First-principles data

r2SCAN+rVV10 run on substrate-free Hf0.5Zr0.5O2 film 3 cation layers thick, cut parallel to the (110) plane of the monoclinic P21/c crystal, alternating Hf and Zr planes, bare surfaces (remark: not checked against measurements; it may have no barrier to the lower form; only metastable) finished: energy relative to the most stable structure found for this film = 127 meV per cation
r2SCAN+rVV10 run on slab model of the orthorhombic Pca21 HfO2 (101) surface (free-standing, 8 cation layers), Ps along c, 2 × (F⁻ adsorbed on the + face, F replacing O on the − face) per cell of area 36 Å² (remark: not checked against measurements; includes the effect of the field from its faces' net charge; it may have no barrier to the lower form; only metastable) finished: energy relative to the most stable structure found for this film = 32 meV per cation